Compound, Symmetry, System, Method, Remark, Result
2H-aluminum nitride, -, "Ge–vacancy complex (Ge_{Al}–Vac_{N}), charge +1, spin 1/2, about Cs symmetry, nucleus: N with 3 Al at 1.89 to 1.91 Å and 1 Ge at 1.93 Å, 1.93 Å from the atom with the most spin", r²SCAN on HSE06 geometries, in a test radical the isotropic part was over 25% off the all-electron value, isotropic ¹⁴N hyperfine coupling a 20.5 MHz; axial ¹⁴N hyperfine coupling b (A∥ = a + 2b) 3.05 MHz
h-boron nitride, -, "Al–B complex (Al_{B}–B_{N}), at the measured lattice, charge +1, spin 1/2, about Cs symmetry, nucleus: N with 3 B at 1.40 to 1.46 Å, 2.71 Å from the atom with the most spin, mean of 2 alike", HSE, -, isotropic ¹⁴N hyperfine coupling a 1.41 MHz; axial ¹⁴N hyperfine coupling b (A∥ = a + 2b) 2.18 MHz; quadrupole coupling eQVzz/h of ¹⁴N 0.52 MHz; field-gradient asymmetry η 0.80; net spin on the atom (in its Voronoi cell) 0.039 electrons; net s spin on the atom (in its PAW sphere) 0.001 electrons
β-silicon nitride, P6_3/m, "substitutional Tc on the Si site (Tc_{Si}), charge +2, spin 1/2, about Cs symmetry, nucleus: N with 2 Si at 1.79 Å and 1 Tc at 1.85 Å, 1.85 Å from the atom with the most spin", HSE, -, isotropic ¹⁴N hyperfine coupling a 6.35 MHz; axial ¹⁴N hyperfine coupling b (A∥ = a + 2b) 10.9 MHz; quadrupole coupling eQVzz/h of ¹⁴N -1.32 MHz; field-gradient asymmetry η 0.34; net spin on the atom (in its Voronoi cell) 0.197 electrons; net s spin on the atom (in its PAW sphere) 0.005 electrons
wurtzite GaN, P63mc, "Cd on Ga's site next to Zn on Ga's site, charge 0, spin 1, about C1 symmetry, nucleus: N with 2 Ga at 1.91 to 1.93 Å, 1 Zn at 2.02 Å and 1 Cd at 2.17 Å, with the most spin", r²SCAN on HSE06 geometries, in a test radical the isotropic part was over 25% off the all-electron value, isotropic ¹⁴N hyperfine coupling a 16.0 MHz; axial ¹⁴N hyperfine coupling b (A∥ = a + 2b) 9.61 MHz
zirconium silicate, I4_1/amd, "N–N complex (N_{O}–N_{O}), charge +1, spin 1/2, about C1 symmetry, nucleus: N with 1 N at 1.36 Å, 1 Si at 1.77 Å and 2 Zr at 2.25 to 2.43 Å, part of the defect, 1.36 Å from the atom with the most spin", r²SCAN on HSE06 geometries, "a lower, rearranged state exists; in a test radical the isotropic part was over 25% off the all-electron value", isotropic ¹⁴N hyperfine coupling a 19.1 MHz; axial ¹⁴N hyperfine coupling b (A∥ = a + 2b) 12.6 MHz
ordered Hf0.5Zr0.5O2, Pc, "Al–N complex (Al_{Hf}–N_{O}), polar orthorhombic phase, Hf and Zr in alternate (001) planes, charge -1, spin 1/2, on the O site with 2 Hf and 1 Zr at a mean 2.11 Å, about C1 symmetry, nucleus: N with 1 Al at 1.97 Å, 1 Hf at 2.23 Å and 1 Zr at 2.25 Å, part of the defect and with the most spin", HSE, this charge is never the stable one, isotropic ¹⁴N hyperfine coupling a 22.3 MHz; axial ¹⁴N hyperfine coupling b (A∥ = a + 2b) 37.8 MHz; quadrupole coupling eQVzz/h of ¹⁴N 5.72 MHz; field-gradient asymmetry η 0.18; net spin on the atom (in its Voronoi cell) 0.867 electrons; net s spin on the atom (in its PAW sphere) 0.019 electrons
diamond-cubic germanium, -, "In–N complex (In_{Ge}–N_{Ge}), at the measured lattice, charge -1, spin 1/2, about C3v symmetry, nucleus: N with 3 Ge at 2.05 to 2.06 Å and 1 In at 2.32 Å, part of the defect, 2.05 Å from the atom with the most spin", DD-PBE0 on HSE06 geometries, the cell is far too small for this state; sensitive to the k-mesh, isotropic ¹⁴N hyperfine coupling a 112 MHz; axial ¹⁴N hyperfine coupling b (A∥ = a + 2b) 0.51 MHz; quadrupole coupling eQVzz/h of ¹⁴N -1.69 MHz; net spin on the atom (in its Voronoi cell) 0.051 electrons
sinoite (disilicon dinitride oxide), -, "C–N complex (C_{N}–N_{O}), charge +1, spin 1/2, about C1 symmetry, nucleus: N with 1 C at 1.48 Å and 2 Si at 1.71 to 1.87 Å, part of the defect and with the most spin", DD-PBE0 on HSE06 geometries, -, isotropic ¹⁴N hyperfine coupling a 22.1 MHz; axial ¹⁴N hyperfine coupling b (A∥ = a + 2b) 24.3 MHz; quadrupole coupling eQVzz/h of ¹⁴N -3.31 MHz; net spin on the atom (in its Voronoi cell) 0.469 electrons